| Compound | Case | Theory | Wiberg bond index (WBI) for the Ge-H bond to the departing group | IAO partial charge of the central Ge [e] | IAO-derived partial atomic charge on the H being displaced [e] | WBI of the forming Ge–O bond |
|---|---|---|---|---|---|---|
| the transition state in the aqueous cleavage of the Ge-H bond of GeH(SiH3)2-H (a cluster model of SiGe) by water (helped by NH3) | 3 further explicit waters, etchant at 1 mol/L, direct path with no adduct; at this point: Ge-O forms, Ge-H breaks and H transfer | ωB97M-V/SMD//B3LYP-D4 | 0.26 | 0.36 | -0.30 | 0.51 |